Simulation summary

Compound & Case & Method & Remark & Harmonic wavenumber [cm⁻¹] & Harmonic freq. (deuterated, H → D) [cm⁻¹] \\
\hline
a-SiO2 with 4.1 surface OH sites per nm² & band of the umbrella of CH3 bonded to Si (one mode per cell) at the reacting site after the step O-H* + SiMe2(NMe2)2 → O-SiMe(NMe2)2* + CH4, simulation cell of 1.5 nm² & r2SCAN+rVV10 & such values missed their lab check in r2SCAN+rVV10; one small patch, and a learned potential made the glass; the product may have lower forms & 1277 & 1016 \\